DFT results

α-Li₂O, biaxially strained by +1.2% in the (001) plane | rigid-ion Morse (force field) | lowest optical phonon at the zone centre (negative if imaginary): 472.4 cm⁻¹
Cd4S3Se (space group P3m1), at 8 GPa | PBE | lowest optical phonon at the zone centre (negative if imaginary): 15.47 cm⁻¹
NaBeAs (space group F4̄3m, cubic) | PET-MAD-S 1.6 (machine-learned potential) | lowest optical phonon at the zone centre (negative if imaginary): 241.2 cm⁻¹
ordered Na₂S₀.₅Se₀.₅ (space group P4/mmm, tetragonal), biaxially strained by +1% in the (001) plane | r2SCAN+D3(BJ) | lowest optical phonon at the zone centre (negative if imaginary): 123.9 cm⁻¹
ZrPdSi2 (space group P4/mmm) | PBE | lowest optical phonon at the zone centre (negative if imaginary): 35.00 cm⁻¹
LiCa3MgB3N6 (space group R-3m), +2.4% biaxial strain in the (0001) plane | r²SCAN | lowest optical phonon at the zone centre (negative if imaginary): 105.8 cm⁻¹ | mean electronic relative permittivity: 4.118 | long-wavelength refractive index (mean over directions): 2.029 | birefringence (extraordinary less ordinary index): -0.033
CdHgSSe (space group R3m, rhombohedral), +0.8% uniaxial strain parallel to [0001] | PBEsol | lowest optical phonon at the zone centre (negative if imaginary): 27.87 cm⁻¹
NbW2 (space group I4/mmm), +1.6% biaxial strain in the (001) plane | PBE | lowest optical phonon at the zone centre (negative if imaginary): 147.2 cm⁻¹
Ga₄TeSeS₂ (space group P3m1, trigonal), +2% uniaxial strain parallel to [11̄00] | PBE+D3(BJ) | lowest optical phonon at the zone centre (negative if imaginary): 22.80 cm⁻¹
TaMo₃S₈ (space group Imm2, orthorhombic) | GFN1-xTB (tight binding) (remark: doubtful: it relaxed to a cell whose proportions differ from the given one's by over 8%) | lowest optical phonon at the zone centre (negative if imaginary): 20.18 cm⁻¹
Al₂GeGa₅ (space group P3m1, trigonal) | PET-MAD-S 1.6 (machine-learned potential) | lowest optical phonon at the zone centre (negative if imaginary): 29.47 cm⁻¹
Pb₃ZnS₂Se₂ (space group Cm, monoclinic) | MACE-MPA-0 (machine-learned potential) | lowest optical phonon at the zone centre (negative if imaginary): 20.97 cm⁻¹
InOCl, two-dimensional crystal, +2.4% in-plane biaxial strain | PBE | lowest optical phonon at the zone centre (negative if imaginary): 67.38 cm⁻¹
NaBiHfTiO₆ (space group F4̄3m, cubic) | PBEsol | lowest optical phonon at the zone centre (negative if imaginary): -268.8 cm⁻¹
MoCSi (space group I4mm, tetragonal) | PET-MAD-S 1.6 (machine-learned potential) | lowest optical phonon at the zone centre (negative if imaginary): 185.8 cm⁻¹
ordered Ba₀.₇₅Sr₀.₂₅Te (space group Pm3̄m, cubic), +1% uniaxial strain parallel to [110] | PBEsol | lowest optical phonon at the zone centre (negative if imaginary): 39.72 cm⁻¹ | mean electronic relative permittivity: 6.243 | long-wavelength refractive index (mean over directions): 2.499